Simulation summary

Ba4Mg2CuAuSn4 (Imm2) by r2SCAN meta-GGA -> lowest zone-centre optic mode frequency (negative when imaginary) 47.71 cm-1
ScY4N5 (I4/m) by HSE06 hybrid DFT (remark: doubtful: two programs disagree under PBEsol) -> lowest zone-centre optic mode frequency (negative when imaginary) -87.85 cm-1
WCo2Al3 (P4/mmm) by PET-OMAD-S (machine-learned potential) -> lowest zone-centre optic mode frequency (negative when imaginary) 115.2 cm-1
HP-Bi2O3 by PET-OMat-S+D3(BJ) (machine-learned potential) -> lowest zone-centre optic mode frequency (negative when imaginary) 46.85 cm-1
Hf5TiS6 (P-62m), +2% (0001) biaxial strain, out-of-plane dimension fixed by GGA-PBEsol -> lowest zone-centre optic mode frequency (negative when imaginary) 122.1 cm-1
Ba4SeTe3 (Pmmm) by GGA-PBEsol -> lowest zone-centre optic mode frequency (negative when imaginary) 42.00 cm-1, average electronic part of the relative permittivity 6.097, orientationally averaged refractive index in the long-wavelength limit 2.469
In6P5As (P-4m2) by GFN1-xTB (tight binding) -> lowest zone-centre optic mode frequency (negative when imaginary) 31.47 cm-1
La2YFe3Si6 (C2/m) by HSE06 hybrid DFT -> lowest zone-centre optic mode frequency (negative when imaginary) 100.5 cm-1
In3GaSe4 (R3m), -0.8% [11-20] uniaxial strain by rVV10 -> lowest zone-centre optic mode frequency (negative when imaginary) 18.09 cm-1
In2O3 (P6_3/mmc) by HSE06 hybrid DFT -> lowest zone-centre optic mode frequency (negative when imaginary) 69.12 cm-1
Cu4TiTe4 (I-42m) by PET-OMAD-S (machine-learned potential) -> lowest zone-centre optic mode frequency (negative when imaginary) 55.78 cm-1
Mg3Hg3S4Se2 (P3m1), in the unit cell of Cd3Hg3S4Se2 by PET-OMAD-S+D3(BJ) (machine-learned potential) -> lowest zone-centre optic mode frequency (negative when imaginary) 18.84 cm-1
In4Al2AsSb5 (P3m1) by r2SCAN meta-GGA -> lowest zone-centre optic mode frequency (negative when imaginary) 25.70 cm-1
SrYAgTe3 (Cmcm) by r2SCAN meta-GGA -> lowest zone-centre optic mode frequency (negative when imaginary) 34.20 cm-1, average electronic part of the relative permittivity 7.886, orientationally averaged refractive index in the long-wavelength limit 2.808
In5AlSb6 (R3) by GGA-PBEsol -> lowest zone-centre optic mode frequency (negative when imaginary) 29.86 cm-1
InGaPAs (R3m), (0001) plane strained biaxially by -4.5% by HSE06 hybrid DFT -> lowest zone-centre optic mode frequency (negative when imaginary) 42.83 cm-1
Rh2ZnAl (Fm-3m), uniaxial [001] strain of +2%, laterally clamped by SOGGA11 -> lowest zone-centre optic mode frequency (negative when imaginary) 163.7 cm-1
Al4Se3S2 (C2/m), on the lattice of In4Se3S2 by GGA-PBEsol -> lowest zone-centre optic mode frequency (negative when imaginary) -46.51 cm-1
Hf2WAl3 (R-3m) by GGA-PBEsol -> lowest zone-centre optic mode frequency (negative when imaginary) 97.83 cm-1
ZrCu4ZnAl2 (P4/mmm) by MACE-MPA-0 (machine-learned potential) -> lowest zone-centre optic mode frequency (negative when imaginary) 65.22 cm-1
Al2CO (I-42d) by GGA-PBEsol -> lowest zone-centre optic mode frequency (negative when imaginary) 264.3 cm-1, average electronic part of the relative permittivity 5.706, κl,avg (300 K) 44.11 W m-1 K-1, in-plane (⊥ c) lattice thermal conductivity at 300 K 41.55 W m-1 K-1, lattice thermal conductivity in the c direction at 300 K 49.24 W m-1 K-1, average lattice thermal conductivity of the isotopically pure crystal at 300 K 44.18 W m-1 K-1
MgIr3 (Imm2), (001) plane strained biaxially by -2.25% by r2SCAN meta-GGA -> lowest zone-centre optic mode frequency (negative when imaginary) 123.3 cm-1
ZrSnPtTe6 (Cm) by r²SCAN+D3(BJ) -> lowest zone-centre optic mode frequency (negative when imaginary) 41.56 cm-1
Ga2AsSb (P3m1), 4 GPa by GGA-PBEsol -> lowest zone-centre optic mode frequency (negative when imaginary) 30.86 cm-1